Computed values

* glassy InGaZnO4, Ga atom (bonded to 4 O; to 5 O without the defect; 2.43 Å from the defect) at an O vacancy (charge 0; the missing O was bonded to 3 In and 1 Ga; nearest metals In at 1.8 Å, In at 2.0 Å, In at 2.2 Å, Ga at 2.4 Å and Ga at 3.3 Å): LAK on r2SCAN geometries (remark: such values missed their lab check; a learned potential made the glass) C_Q(⁷¹Ga) 26.0 MHz